w-Ga0.75Sc0.25N:Al with Al at 50% of cation sites, zero stress, one Al24Sc12Ga12N48 SQS supercell, coherent switching path through the planar layered-hexagonal structure by DFT (LDA) (remark: not checked against measurements) -> ferroelectric switching barrier 136.3 meV per formula unit, energy of the switched state referenced to the as-built state, dopants staying on the same sites 2.5 meV per formula unit
lanthanum-doped ZrO2 in the polar Pca2_1 phase, La on 6.25% of cation sites with compensating V_O on 1.56% of O sites, cell relaxed to zero stress, single Zr30La2O63 SQS, lowest-energy polarization inversion path found with no imposed uniformity, 32 f.u. by DFT-PBEsol (remark: not checked against measurements) -> ferroelectric switching barrier 28.1 meV per formula unit
polar orthorhombic (Pca21) ZrO2 with Si on 6.25% of the cation sites, (001) film at -3% biaxial strain, one quasi-random Zr30Si2O64 cell, uniform polarization reversal through the tetragonal structure by DFT-r2SCAN (remark: not checked against measurements; the tetragonal structure is distorted) -> ferroelectric switching barrier 70.6 meV per formula unit, energy of the switched state referenced to the as-built state, dopants staying on the same sites 14.4 meV per formula unit, ½ΔP on switching, c-axis component 56.6 μC cm⁻²
polar orthorhombic (Pca21) Hf0.5Zr0.5O2 with La on 6.25% of the cation sites and Ta on 6.25% of the cation sites, zero stress, single Hf14Zr14La2Ta2O64 SQS cell, homogeneous polarization switching with polar and spacer layers interchanged by r²SCAN+rVV10 (remark: not checked against measurements; another path to the same state is lower) -> ferroelectric switching barrier 71.6 meV per formula unit
calcium-doped HfO2 in the polar Pca2_1 phase, Ca on 3.12% of cation sites with compensating V_O on 1.56% of O sites, (111)-oriented film at -3% biaxial strain, single Hf31CaO63 special quasirandom structure, lowest unconstrained polarization-switching path found for 32 formula units by DFT-PBEsol (remark: not checked against measurements; the path passes a structure below both polar states) -> ferroelectric switching barrier 22.4 meV per formula unit
wurtzite ZnO with Ca on 25% of the cation sites, stress-free, one quasi-random Zn36Ca12O48 cell, uniform polarization reversal through the layered hexagonal structure by DFT-PBEsol (remark: not checked against measurements) -> ferroelectric switching barrier 79.3 meV per formula unit, energy of the switched state referenced to the as-built state, dopants staying on the same sites 4.9 meV per formula unit, ½ΔP on switching, c-axis component 72.1 μC cm⁻²
polar orthorhombic Hf0.5Zr0.5O2 whose cation sites are 6.25% Ga and 6.25% Sc, with 3.12% of the O sites vacant to compensate, cell relaxed to zero stress, single Hf14Zr14Ga2Sc2O62 SQS, lowest-energy polarization inversion path found with no imposed uniformity, 32 f.u. by HSE06 on r²SCAN+rVV10 geometries (remark: not checked against measurements; a more distorted form of the stress-free polar phase is lower) -> ferroelectric switching barrier 32.4 meV per formula unit
scandium-doped Hf0.5Zr0.5O2 in the polar Pca2_1 phase, Sc on 6.25% of cation sites with compensating V_O on 1.56% of O sites, (111)-oriented film at -3% biaxial strain, single Hf15Zr15Sc2O63 special quasirandom structure, lowest unconstrained polarization-switching path found for 32 formula units by r²SCAN+rVV10 (remark: not checked against measurements; the path passes a structure below both polar states; its saddle is one of uniform reversal) -> ferroelectric switching barrier 17.0 meV per formula unit
gadolinium-doped Hf0.5Zr0.5O2 in the polar Pca2_1 phase, Gd on 6.25% of cation sites with compensating V_O on 1.56% of O sites, (111)-oriented film at -1% epitaxial strain, biaxial, one Hf15Zr15Gd2O63 special quasirandom structure, uniform switching through the Pbcm phase, oxygen ions passing through the cation planes by DFT (LDA) (remark: not checked against measurements) -> ferroelectric switching barrier 137.8 meV per formula unit, energy of the switched state referenced to the as-built state, dopants staying on the same sites 6.4 meV per formula unit, ½ΔP on switching, c-axis component 65.3 μC cm⁻²
gadolinium-doped Hf0.5Zr0.5O2 in the polar Pca2_1 phase, Gd on 6.25% of cation sites with compensating V_O on 1.56% of O sites, fully relaxed, one Hf15Zr15Gd2O63 SQS, uniform switching through the tetragonal P4_2/nmc structure by r²SCAN+rVV10 (remark: not checked against measurements; the tetragonal structure is distorted) -> ferroelectric switching barrier 50.4 meV per formula unit, energy of the switched state referenced to the as-built state, dopants staying on the same sites 21.9 meV per formula unit, ½ΔP on switching, c-axis component 48.7 μC cm⁻²
polar orthorhombic (Pca21) Hf0.5Zr0.5O2 with La on 6.25% of the cation sites and compensating vacancies on 1.56% of the O sites, (001) film at 0% biaxial strain, one quasi-random Hf15Zr15La2O63 cell, uniform polarization reversal with oxygen crossing the cation planes, through Pbcm by DFT-PBEsol (remark: not checked against measurements) -> ferroelectric switching barrier 141.0 meV per formula unit, energy of the switched state referenced to the as-built state, dopants staying on the same sites 5.0 meV per formula unit, ½ΔP on switching, c-axis component 65.9 μC cm⁻²
w-Al0.67Sc0.33N:In with In at 2.08% of cation sites, cell relaxed to zero stress, single Al31Sc16InN48 SQS, lowest-energy polarization inversion path found with no imposed uniformity, 48 f.u. by DFT-r2SCAN (remark: not checked against measurements) -> ferroelectric switching barrier 67.3 meV per formula unit
scandium-doped wurtzite GaN (33.3% of cation sites) with dopants only in alternate basal planes, mechanically free, Ga32Sc16N48 cell, lowest of the unconstrained pathways found for reversing the polarization of 48 formula units by HSE06 on r²SCAN+rVV10 geometries (remark: not checked against measurements) -> ferroelectric switching barrier 79.4 meV per formula unit
ZrO2:La (Pca2₁, La on 6.25% of cation sites, 1.56% of O sites vacant for charge balance), dopants filling adjacent (010) cation planes in turn, polar–spacer layer exchange pathway, uniform ferroelectric switching in a Zr30La2O63 supercell at zero stress by r²SCAN+rVV10 (remark: not checked against measurements) -> ferroelectric switching barrier 43.0 meV per formula unit, energy of the switched state referenced to the as-built state, dopants staying on the same sites 16.7 meV per formula unit, ½ΔP on switching, c-axis component 46.2 μC cm⁻²
lead-doped ZrO2 in the polar Pca2_1 phase, Pb on 9.38% of cation sites with compensating V_O on 4.69% of O sites, zero stress, single Zr29Pb3O61 SQS cell, homogeneous polarization switching with polar and spacer layers interchanged by DFT-r2SCAN (remark: not checked against measurements) -> ferroelectric switching barrier 46.1 meV per formula unit, energy of the switched state referenced to the as-built state, dopants staying on the same sites 45.2 meV per formula unit, ½ΔP on switching, c-axis component 37.2 μC cm⁻²
polar orthorhombic ZrO2 (space group 29) with a cation-site Ti fraction of 9.38%, zero stress, single Zr29Ti3O64 SQS cell, homogeneous polarization switching with polar and spacer layers interchanged by DFT-PBEsol (remark: not checked against measurements; another path to the same state is lower) -> ferroelectric switching barrier 72.7 meV per formula unit
polar orthorhombic (Pca21) ZrO2 with Ca on 3.12% of the cation sites and compensating vacancies on 1.56% of the O sites, (001) film at -3% biaxial strain, one quasi-random Zr31CaO63 cell, uniform polarization reversal through the tetragonal structure by r²SCAN+rVV10 (remark: not checked against measurements) -> ferroelectric switching barrier 37.8 meV per formula unit, energy of the switched state referenced to the as-built state, dopants staying on the same sites 21.0 meV per formula unit, ½ΔP on switching, c-axis component 57.6 μC cm⁻²
polar orthorhombic HfO2 whose cation sites are 3.12% La and 3.12% Sc, with 1.56% of the O sites vacant to compensate, fully relaxed, one Hf30LaScO63 SQS, uniform switching through the tetragonal P4_2/nmc structure by DFT (LDA) (remark: not checked against measurements; the tetragonal structure is distorted) -> ferroelectric switching barrier 63.4 meV per formula unit, energy of the switched state referenced to the as-built state, dopants staying on the same sites 26.3 meV per formula unit, ½ΔP on switching, c-axis component 51.8 μC cm⁻²
antimony-doped Hf0.5Zr0.5O2 in the polar Pca2_1 phase, Sb on 18.8% of cation sites with compensating V_O on 4.69% of O sites, cell relaxed to zero stress, single Hf13Zr13Sb6O61 SQS, lowest-energy polarization inversion path found with no imposed uniformity, 32 f.u. by DFT-r2SCAN (remark: not checked against measurements) -> ferroelectric switching barrier 80.1 meV per formula unit
w-GaN:Gd with Gd at 8.33% of cation sites, cell relaxed to zero stress, single Ga44Gd4N48 SQS, lowest-energy polarization inversion path found with no imposed uniformity, 48 f.u. by DFT (LDA) (remark: not checked against measurements) -> ferroelectric switching barrier 100.9 meV per formula unit
w-AlN:Ga with Ga at 16.7% of cation sites, zero stress, one Al40Ga8N48 SQS supercell, coherent switching path through the planar layered-hexagonal structure by HSE06 on r²SCAN+rVV10 geometries (remark: not checked against measurements) -> ferroelectric switching barrier 287.9 meV per formula unit
manganese-doped HfO2 in the polar Pca2_1 phase, Mn on 6.25% of cation sites with compensating V_O on 3.12% of O sites, zero stress, single Hf30Mn2O62 SQS, homogeneous polarization switching via Pbcm, O ions crossing the cation planes by DFT-r2SCAN (remark: not checked against measurements) -> ferroelectric switching barrier 161.6 meV per formula unit, energy of the switched state referenced to the as-built state, dopants staying on the same sites 0.1 meV per formula unit, ½ΔP on switching, c-axis component 66.1 μC cm⁻²
polar orthorhombic (Pca21) HfO2 with V on 3.12% of the cation sites and N on 1.56% of the anion sites, stress-free, one quasi-random Hf31VO63N cell, uniform polarization reversal through the tetragonal structure by r²SCAN+rVV10 (remark: not checked against measurements; the tetragonal structure is distorted) -> ferroelectric switching barrier 80.9 meV per formula unit, energy of the switched state referenced to the as-built state, dopants staying on the same sites 2.9 meV per formula unit, ½ΔP on switching, c-axis component 51.8 μC cm⁻²
polar orthorhombic (Pca21) Hf0.5Zr0.5O2 with Sc on 12.5% of the cation sites and Nb on 12.5% of the cation sites, zero stress, single Hf12Zr12Sc4Nb4O64 SQS cell, homogeneous polarization switching with polar and spacer layers interchanged by DFT-PBEsol (remark: not checked against measurements; another path to the same state is lower) -> ferroelectric switching barrier 77.7 meV per formula unit